Computed values

2H-tungsten(IV) selenide (P6₃/mmc, no. 194), Cl(Se)–v(Se) center, 2H polytype, at the measured lattice, charge +1, C3v symmetry, local vibrational mode: the only one
functional: r²SCAN
remark: may lie within the host's longitudinal optical band
harmonic LVM isotope shift, ³⁷Cl substituted for ³⁵Cl at the defect's Cl: -4.5 1/cm

aqueous-phase F⁻ plus NH₄⁺ step cleaving the Ge-Ge bond of Ge(OH)₃-GeH₃ (cluster representation of germanium), reactants plus 3 explicit H2O, preformed etchant complex conc. 1 M, associative mechanism
functional: ωB97M-V/SMD//B3LYP-D4
remark: this method missed its lab check
free energy of the pre-reaction complex with respect to the isolated reactants at 25 °C: 23.0 kJ mol⁻¹
ΔG‡(TS1) vs. separated reactants (Ge–F formation, 25 °C): 30.3 kJ mol⁻¹
ΔG of the first intermediate (adduct) vs. separated reactants at 25 °C: 28.0 kJ mol⁻¹
G_rel of the second TS (Ge–Ge bond rupture, 25 °C, zero at the isolated reactants): 128.5 kJ mol⁻¹
Gibbs energy of the 2nd intermediate with respect to the infinitely separated reactants at 25 °C (bond ruptured, new group attached to the centre): 123.4 kJ mol⁻¹
Gibbs free energy of TS3 (H transfer) relative to the separated reactants at 25 °C: 133.6 kJ mol⁻¹

gaseous BCl2(dmae), name: dichloro(2-dimethylaminoethoxy)borane
functional: G0W0@ωB97X-D3(BJ)//ωB97X-D3(BJ)
remark: not checked against measurements
E_B of occupied level 19 (numbered from the HOMO, degenerate levels grouped): 20.7 eV
E_B of occupied level 20 (numbered from the HOMO, degenerate levels grouped): 22.4 eV
E_B of occupied level 21 (numbered from the HOMO, degenerate levels grouped): 24.1 eV
E_B of occupied level 22 (numbered from the HOMO, degenerate levels grouped): 24.3 eV
E_B of occupied level 23 (numbered from the HOMO, degenerate levels grouped): 24.9 eV
E_B of occupied level 24 (numbered from the HOMO, degenerate levels grouped): 30.2 eV

Mn/Cu(110) (single adatom, 3% biaxial compression)
functional: transition-state theory on PBEsol with r2SCAN+rVV10's prefactor
remark: not checked against measurements; the prefactor is assumed, and may be tenfold off; only a scale, as the barrier is under 3 kT
Γ_ex per path for adatom exchange with a surface atom at 400 °C: 1.6e+11 s⁻¹

the reaction NiCp(NO)* → Ni(cyclo[CCHCHCHCH])(NO)* + H* on Ni-terminated δ-Ni2Si(100) (axes b < a < c) precovered with 2.9 N(CH3)2 per nm², 1.05 nm² cell
functional: harmonic transition-state theory on optB88-vdW//rev-vdW-DF2
remark: the same calculation in rev-vdW-DF2 missed its lab check on clean surfaces' barriers; the layer rearranges into a higher form than its reference, and a lower one may exist; an adsorbate's ring lies on the surface, and has nearly left its metal; the surface itself rearranges; may be too fast, as any rise to the separated fragments isn't counted
200 °C forward rate constant, log10(k/s⁻¹): 4.8
300 °C forward rate constant, log10(k/s⁻¹): 6.5
400 °C forward rate constant, log10(k/s⁻¹): 7.7

amorphous In-Ga-Zn oxide (In:Ga:Zn = 2:3:1), Ga atom (bonded to 4 O at 1.82 to 1.89 Å), defect-free, quenched sample 6
functional: r2SCAN with semicore states
remark: such values missed their lab check; a learned potential made the glass
C_Q (e²qQ/h) of ⁷¹Ga: 10.1 MHz

(101)-oriented α-cristobalite SiO₂ with a single-silanol surface concentration of 4.9 × 10¹⁴ cm⁻², C atom (in C12H14O3Y; bonded to H, O, 2 C and Y) of the adsorbed product of the step O-Y(MeCp)2* + O3 → O-Y(MeCp)(MeCpO3)* (earlier: Y(MeCp)3 binds at O-H and loses MeCp as MeCpH), adsorption density 0.61 nm⁻²
functional: r2SCAN ΔSCF on r2SCAN+rVV10 geometries
remark: not checked against measurements; the product may have lower forms
core-level C 1s binding-energy shift (relative to C bonded to H, 2 C and Y in gaseous Y(MeCp)3, C-C 1.41 Å, C-Y 2.72 Å): 2.28 eV
initial-state part of the C 1s shift (relative to C bonded to H, 2 C and Y in gaseous Y(MeCp)3, C-C 1.41 Å, C-Y 2.72 Å): 2.46 eV
final-state (screening) part of the C 1s shift (relative to C bonded to H, 2 C and Y in gaseous Y(MeCp)3, C-C 1.41 Å, C-Y 2.72 Å): -0.18 eV

AlN(0001), with three F for every four top Al atoms, surface Al atom (bonded to F and 3 N; 1.7 Å below the adsorbate-free surface's top heavy atom; one of 2 alike) beside intact adsorbed MoO2Cl2, coverage 1.00 per nm²
functional: r2SCAN ΔSCF on r2SCAN+rVV10 geometries
remark: its lab check passed, but had no case like this; the slab has an unscreened polarization field; the slab's own field lowers the top's lines by roughly 0.55 eV against the substrate's; a bond of the surface opens
Al 2p3/2 relative binding energy (substrate line set to zero): -0.53 eV
Al 2p3/2 CLS in the initial-state approximation, relative to the substrate peak: -0.94 eV

cleavage of the Si-N bond in SiF₃-N(SiH₃)₂, a cluster model of silicon nitride, by NH₂OH via its O atom, in water, 1 M etchant, 3 more waters treated explicitly, associative channel
functional: LC-ωPBE-D3(BJ)/SMD//B3LYP-D4
remark: this method missed its lab check; the change with temperature is unreliable; ωB97M-V's Si-N barriers are far below those from measured etch rates
log10 of the Eyring rate constant per bond (s⁻¹) at 80 °C and 1 M etchant: 3.3

cobalt disilicide (Fm-3m, no. 225), Crᵢ–v(Co) center, in a hole beside the vacant site
functional: RPBE
remark: not checked against measurements; it's magnetic in only some functionals
formation-energy difference from Cr_Co: -0.70 eV
E_f − E_f,min for Cr sites, Co-rich limit bounded by zero native defect formation energy: 1.38 eV
E_f − E_f,min for Cr sites, Si-rich limit bounded by zero native defect formation energy: 0.47 eV
ΔE_f relative to the most stable Cr site (midpoint chemical potentials): 0.92 eV

homogeneous gas reaction in which NbH₂F₃ and BH₃ swap ligands to yield NbH₃F₂ and BH₂F
functional: ωB97X-D3(BJ)
r_Nb–H (new bond in product 1): 1.71 Å
Mayer bond order of the first product's new niobium–hydrogen bond: 0.95
q_Nb (Hirshfeld, product 1): 0.81 e
r_B–F (new bond in product 2): 1.32 Å
Mayer bond order of the new B-F bond in the second product: 1.21
Hirshfeld charge on B in the second product: 0.26 e

clean wurtzite ZnO(10-10), N atom (in C9H17N2Zr; bonded to 2 C and Zr, and to Zn of the surface; one of 2 alike) of the adsorbed product of the step ZrCp(NMe2)3 → Zr(C5H5)(NMe2)2* + NMe2*, adsorption density 0.75 nm⁻²
functional: r2SCAN+rVV10
remark: the product may have lower forms
d_N-C: 1.47 Å
d_N-Zr: 2.30 Å
length of the N-Zn bond to the substrate: 2.02 Å
height along the surface normal, measured from the adsorbate-free slab's topmost heavy atom: 2.0 Å

otherwise H-covered Si(110), band of the bend of SiH bonded to three Si (4 modes per cell) at the reacting site after the step SiH3CH3(g) → SiH2CH3* + H* (at two bonded surface atoms (bare Si and bare Si)), 1.3 nm² cell
functional: r2SCAN+rVV10
remark: not checked against measurements; the product may have lower forms
infrared intensity per cell for polarization perpendicular to the surface: 2.4 km/mol

SiMe3Cl adsorbed on GaAs(110), with one OH on each top Ga and one H on each top As, coverage 0.74 per nm², reacted: split into SiC3H9 (on O) and Cl (on Ga), 1 Si-Cl bond opened
functional: r2SCAN+rVV10
remark: not checked against measurements; the surface is metastable, as it has a lower form; other products may be lower
ΔE_ads, reactive, from the gas phase (exothermic < 0): -1.52 eV

single gas-phase pair of neutral Lu and Hg atoms, lowest electronic state found, relative to the separated-atom limit
functional: scalar-relativistic Hartree-Fock
remark: not checked against measurements
interaction energy at a separation of 0.45 Å: 7533.6 eV
interaction energy at a separation of 0.5 Å: 5303.9 eV
interaction energy at a separation of 0.6 Å: 2685.4 eV
interaction energy at a separation of 0.7 Å: 1473.2 eV
interaction energy at a separation of 0.8 Å: 846.2 eV
interaction energy at a separation of 0.9 Å: 503.0 eV

the reaction AlH3(N(CH3)3)* → AlH3* + N(CH3)3* on Al-terminated RuAl(100) precovered with 2.5 acac per nm², 1.61 nm² cell, acac: acetylacetonate
functional: harmonic transition-state theory on optB88-vdW//rev-vdW-DF2
remark: the same calculation in rev-vdW-DF2 missed its lab check on clean surfaces' barriers; the barrier may be too high, as the path starts above the reactants' lowest state; may be too fast, as any rise to the separated fragments isn't counted
200 °C forward rate constant, log10(k/s⁻¹): 4.2
300 °C forward rate constant, log10(k/s⁻¹): 5.9
400 °C forward rate constant, log10(k/s⁻¹): 7.1
log10 of the reactive sticking coefficient at 300 °C, neglecting site blocking by the layer: 0.0